Al2 Pb1 S4 [P4/nbm, #125]
functional: AM05
volume: 23.0 Å³/atom

Li2 S4 Si1 Zn1 [I-4, #82]
functional: PBEsol
volume: 19.0 Å³/atom